Task: estimate the r2SCAN result for the (11$\bar{1}$) surface plane of BaClF$_{5}$ (P2$_{1}$/m, monoclinic).
Answer: surface energy γ 0.19 J m-2